DFT results

## hydroxylated m-ZrO2(-111) slab carrying 4.5 bridging OH per nm², reaction [C6H5N]H* + Zr(NMe2)4 → [C6H5N]Zr(NMe2)3* + HNMe2 (Zr(NMe2)4 = tetrakis(dimethylamido)zirconium) at a full inhibitor layer of aniline (bound by aniline + OH* → C6H6N* + H2O; 2.3 per nm²), less one molecule per cell,, 1.33 nm² cell, gas at 10 Pa
transition-state theory on rev-vdW-DF2//r2SCAN+rVV10 results
remark: not checked against measurements; with estimated vibrations
log10 of the net rate per site in s⁻¹ at 150 °C, for this reaction in the absence of competing ones: -4.1
log10 of the net rate per site in s⁻¹ at 250 °C, for this reaction in the absence of competing ones: -4.9
log10 of the net rate per site in s⁻¹ at 350 °C, for this reaction in the absence of competing ones: -5.4

## bare TiN(100) slab, reaction [C6H4N3]* + Mo(CO)6 → [C6H4N3]Mo(CO)5* + CO at a full inhibitor layer of benzotriazole (bound by benzotriazole → C6H4N3* + ½ H2; 5.0 per nm²), less one molecule per cell,, 1.78 nm² cell
r2SCAN+rVV10 results
remark: not checked against measurements; from a constrained structure, not a true saddle
energy of the transition state with respect to the separated reactants: 3.94 eV
ETS − EIS, with the adsorbed state as initial state (IS): 4.33 eV

## amorphous HfO2 with 6.7 OH/nm², dimethylbis(methylcyclopentadienyl)hafnium adsorbed on a full inhibitor layer of acetylacetone (enol) (bound by Hacac + OH* → C5H7O2* + H2O; 3.3 per nm²), less one molecule per cell,, 1.19 nm² cell, gas at 10 Pa
transition-state theory on r2SCAN+rVV10 results
remark: not checked against measurements; one patch of a glass that a learned potential made; with estimated vibrations
log10 of the fractional coverage of physisorbed or chemisorbed intact molecules in equilibrium with the gas at 250 °C, not counting reactions: -8.7

## clean (110) surface of tungsten, reaction HfCp2Cl2 → Hf(C5H5)2Cl* + Cl* (HfCp2Cl2 = dichlorobis(cyclopentadienyl)hafnium) at a full inhibitor layer of butanethiol (bound by BuSH → C4H9S* + ½ H2; 6.1 per nm²), 1.48 nm² cell, gas at 10 Pa
transition-state theory on rev-vdW-DF2//r2SCAN+rVV10 results
remark: not checked against measurements; a structure isn't fully relaxed; a surface atom is drawn up, over an unknown barrier; from a constrained structure, not a true saddle; its electronic state is in doubt; the final products' energy is unknown; with estimated vibrations
log10 of the net rate per site in s⁻¹ at 150 °C, for this reaction in the absence of competing ones: -90.3
log10 of the net rate per site in s⁻¹ at 250 °C, for this reaction in the absence of competing ones: -73.4
log10 of the net rate per site in s⁻¹ at 350 °C, for this reaction in the absence of competing ones: -61.9